| crystal | space group | case | functional | remark | theoretical electronic band gap [eV] |
|---|---|---|---|---|---|
| Ca2ScIn3O8 | Cm | - | PBE0-1/3 | - | 5.58 |
| CuAsSe2 | Pna2_1 | - | hybrid DFT (HSE06) | - | 0.65 |
| SnTi6Sb2 (10-10) surface | P-62m | 18.6-Å-thick slab | DFT-LDA | - | 0.00 |
| Sn4Pt4MnLi3 | P-43m | - | PBEsol+DMFT | not the ground state | 0.00 |